As measured, Al2SiO5 (Pnnm) has a thermal conductivity of 11 W/(m K) (andalusite, single crystal, 273 K, crystal orientation unknown) and a thermal conductivity of 7.58 W/(m K) (andalusite, 293 K). We ran Boltzmann equation in PET-OMAD, on a structure that the potential relaxed and DFT didn't on Al₂SiO₅ (space group #58) (temperature: 300) and found that its wave-like tunneling fraction of κL at 300 K from the Boltzmann transport equation with a machine learning potential is 6.81 %, its 4-phonon scattering normalised by total scattering for heat-transporting modes at 300 K (phonon Boltzmann equation, MLFF) is 5.4 %, its κ-weighted median phonon MFP (MLIP, BTE, 300 K) is 53.0 nm, its phonon thermal conductivity along a at 300 K from the BTE with MLIP force constants is 7.60 W/mK, its b-axis lattice thermal conductivity at 300 K (machine-learned interatomic potential, phonon BTE) is 12.96 W/mK and its c-axis κ_lat at 300 K from Boltzmann transport with a machine-learned force field is 11.78 W/mK.

When the (110) surface of Mo2TcSi (space group P42/mmc) is calculated with r²SCAN, the E_vac − EF is 4.52 eV.

We ran r²SCAN, intrinsic part, bands filled at 300 K on hP12-tungsten diboride and found that its unconventional spin Hall conductivity (r²SCAN, spin polarisation along the spin flow) is 45 ħ/e S/cm and its spin Hall conductivity (r2SCAN) is -149 ħ/e S/cm.

When NaMoO₂ (space group #166) is calculated with r²SCAN+U, the maximum on-site magnetic moment is 1.76 μ_B, the saturation magnetisation μ_0M_s is 0.00 T and the E(lowest non-FM order) − E(FM) is -121 meV per magnetic atom.

We ran DEVSIM on a coarser mesh, from AMSET on HSE06's bands on Pb₂Se₁₁ (space group #1) (level: amset-hse06, length: 12, thickness: 3, oxide: 0.7, gates: 2, supply: 0.6, off: -8) and found that its on-state current of the ring oscillator's n-channel transistor is 819 μA/μm and its Ion of the ring oscillator's p-type transistor is 674 μA/μm.

We ran r²SCAN+U on CuBeO₂ (space group #131) and found that its formation energy is -1.90 eV/atom.

We ran r²SCAN on a Nb₃W(010) slab (space group #71) and found that its E_surf is 2.52 J/m^2.

When TiSnO₃ (space group #160) is calculated with r²SCANh, the electronic contribution to the dielectric constant is 6.34, the lowest zone-centre optical mode frequency is 121 cm^-1 and the maximum phonon frequency ω_max at Γ (with NAC) is 734 cm^-1.